Calculated properties

[HSE06 on r²SCAN geometries] amorphous InGaZnO4 of low density (4.75 g/cm³), In atom (bonded to 5 O; to 6 O without the defect; 3.07 Å from the defect) at an O vacancy (charge 0; the missing O was bonded to 2 In and 1 Ga; nearest metals In at 1.5 Å, Ga at 1.9 Å, Zn at 3.0 Å, In at 3.1 Å and Ga at 3.4 Å) (remark: such values missed their lab check, which had only other elements; a learned potential made the glass; includes a lasting rearrangement of the glass): ¹¹⁵In NMR quadrupolar coupling parameter C_Q = 268 MHz